Simulation summary

Zr₃In (#194), (101̄0) surface plane, 10.8 Å slab
functional: r2SCAN+D3(BJ)-ATM
calculated bandgap energy: 0.00 eV

CN (#58), (010) surface plane, 7.9 Å slab
functional: r2SCAN+D3(BJ)
calculated bandgap energy: 0.00 eV

TaNbCrRu (#99), (110) surface plane, 4.4 Å slab
functional: PBEsol
calculated bandgap energy: 0.00 eV

Mg8Ag6AlGa (I4/mmm)
functional: AM05
calculated bandgap energy: 0.00 eV

YLF (YLF), (001) surface plane, 5.3 Å slab
functional: r²SCAN
calculated bandgap energy: 7.75 eV
experiment: bulk LiYF4 (scheelite, I41/a): band gap 10.0 eV

Ga₃P₂As (#12), (100) surface plane, 11.8 Å slab
functional: HISS+SOC
calculated bandgap energy: 1.44 eV

Cu8Se (I4/mmm), (100) surface, 15.6 Å film
functional: PBEsol
calculated bandgap energy: 0.00 eV

CaMgIn (#129), (100) surface plane, 8.9 Å slab
functional: r²SCAN
calculated bandgap energy: 0.00 eV